| compound | space group | functional | relative energy vs. the Amm2 polymorph [meV per atom] |
|---|---|---|---|
| BaSrZr2O6 | Cmmm | MACE-MPA-0+D3(BJ) (machine-learned potential) | -5.68 |